Crystal; Space group; System; Theory; Remark; Enthalpy relative to the I4/mmm structure [meV/atom]
Nb2S5; Pbam; 7.5 GPa; r²SCAN; doubtful: it includes the strain energy of another functional's geometry; -599.1
vanadium(V) oxide; P2/m; 5 GPa; PBE+U; -; -164.2
tantala; Pmmn; 10 GPa; GGA-PBE; doubtful: it includes the strain energy of another functional's geometry; -413.6